Calculated properties

Compound  Space group  System  Theory  Remark  Calculated bandgap energy [eV]  expt.
GdLuO$_{3}$  P3m1, No. 156  lattice fixed to that of LaLuO$_{3}$  r2SCAN meta-GGA  -  4.12  -
WMo$_{2}$Ni$_{2}$  C2/m, No. 12  uniaxial strain ∥ [100]: +2%, transverse dimensions constant  DFT (PBE)  -  0.00  -
ordered CdS$_{0.5}$Se$_{0.25}$Te$_{0.25}$  P3m1, No. 156  -  AM05  doubtful: so small a gap may close between the k-points  0.03  -
ordered Na$_{0.75}$Li$_{0.25}$NbO$_{3}$  C2, No. 5  (001) plane strained biaxially by -0.75%  DFT (PBEsol)  -  3.80  -
NbMo$_{3}$  Pm$\bar{3}$n, No. 223  -  DFT (PBEsol)  -  0.00  -
Ag$_{3}$Cu$_{3}$In$_{2}$  Pm, No. 6  -  DFT (PBEsol)  -  0.00  -
VCoSi  F-43m  +3% biaxial strain in the (001) plane  GW (G0W0@PBE)  -  0.69  -
TiGe  P63mc  on the lattice of SnGe  DFT (PBE)  -  0.51  -
Cu$_{6}$AlGe  Pmm2, No. 25  (100) plane strained biaxially by -2%  PBE+D3  -  0.00  -
diindium trioxide  R$\bar{3}$, No. 148  -  HSEsol  -  2.64  In2O3 (cubic, Ia-3): band gap = 2.8 eV (direct)
LiAgCO3  Pm  -  DFT (PBE)  -  1.54  -
PbO  -  sheet, -1% biaxial strain in its plane  PBEsol+SOC  -  2.59  -